Calculated properties

At the r2SCAN+rVV10 on r2SCAN geometries level, one Sn interstitial in porous carbon-doped oxide (SiCOH) with a methyl-to-Si ratio of 2/3 (charge state 0, averaged over cells) (remark: not checked against measurements; the glass is a bond-switching model) shows a migration energy barrier to a distance of 10 Å, referenced to the lowest site of 2.11 eV.

At the r2SCAN-D4/SMD//B3LYP-D4 level, aqueous H2O2/HF oxidation of the edge SiF2-Si bond on an H-terminated Si10 cage representing Si(100) (nonconcerted oxidation, 3 additional explicit H₂O, 1 M preformed etchant complex) (remark: this method missed its lab check; the change with temperature is unreliable) shows a log10 k (Eyring, per bond, k in s⁻¹, 80 °C, 1 M preassociated etchant) of 6.3.

At the r2SCAN meta-GGA level, an O atom (bonded to 3 Ga; to 2 Ga without the defect; 3.78 Å from the defect) at an O vacancy (charge +2; the missing O was bonded to 3 Ga; nearest metals Ga at 2.3 Å, Ga at 2.3 Å, Ga at 2.5 Å, Ga at 3.1 Å and Ga at 3.1 Å) in amorphous Ga2O3 (a-Ga2O3) (remark: not checked against measurements; a learned potential made the glass; without the cell's charged background, about 0.2 eV higher per unit of positive charge; with the core hole its sign may differ) shows an initial-state O 1s core-level binding energy shift relative to the O average in the defect-free film of 0.48 eV and a defect-induced initial-state shift in the O 1s binding energy of the same atom of 0.88 eV.

According to rev-vdW-DF2//r2SCAN+rVV10, the reaction Si-H* + Sb(OEt)3 → Si-Sb(OEt)2* + EtOH (ligand exchange on a hydrogen-ended surface) on Si(100) (2×1) surface with two H per dimer, one on each dimer atom (lateral cell area of 1.18 nm²) (remark: not checked against measurements; includes a rearrangement after desorption) has a ΔE_des of the gaseous product of -0.42 eV.